First-principles data

β-Si3N4(0001) with 6.0 NH2 and 6.0 NH per nm², Si atom (in Cl4Si2; bonded to Cl and Si, and to N of the surface) of the adsorbed product of the step N-Si(SiCl3)Cl2* + H → N-Si(SiCl3)Cl* + HCl (earlier: Si2Cl6 binds at N-H and loses Cl as HCl; SiCl3 = trichlorosilyl), coverage 0.67 per nm² by HSE06 ΔSCF on r2SCAN+rVV10 geometries (remark: not checked against measurements; the product may have lower forms; less sure, as electrons probably drifted into a level that the hole pulls down) → ΔBE(Si 2p3/2) vs. Si bonded to 3 Cl and Si in Si2Cl6(g) -3.64 eV
hydroxylated m-HfO2(-111) slab with 2.3 singly coordinated and 2.3 bridge-bonded OH groups per nm² of surface, Si atom (bonded to 3 H, and to O of the surface) of intact adsorbed SiH3Cl, at a coverage of 0.76/nm² by HSE06 ΔSCF on r2SCAN+rVV10 geometries (remark: not checked against measurements; partly dissociated, with a bond stretched by over 18%; at best metastable, as a reacted form is lower) → ΔEB(Si 2p3/2) relative to gaseous SiH3Cl (reference Si bound to 3 H and Cl) -1.74 eV